Computed values

## Hf₄GaAsN₂ (space group P6̄m2)
PET-OMAD-S (machine-learned potential) results
formation energy: -1.30 eV/atom